First-principles data

Fr2CdH4 (space group Pnma) / r2SCAN / electron occupation of the 4d subshell per cadmium atom: 10 / band center ε_4d − E_VBM of occupied Cd states: -6.62 eV / electron occupation of the 1s subshell per hydrogen atom: 1.6 / band center ε_1s − E_VBM of occupied H states: -0.91 eV
Cs2LaBiSe4 (space group P2/m) / r2SCAN+rVV10 / heat of formation: -1.51 eV/atom